With r2SCAN, we obtain for Ag_Al substitution at the Σ3 (111)[1-10] STGB in CsCl-type RuAl (boundary loaded with 3.24 solute atoms per nm²) a min. Ag-Ru interatomic distance, d_min of 2.72 Å, a min. Ag-Al interatomic distance, d_min of 3.13 Å, a Bader-analysis charge state of the silver solute (negative = electrons gained) of -0.10 e and a Δδ_n (normal expansion, relative to clean GB) of 0.08 Å.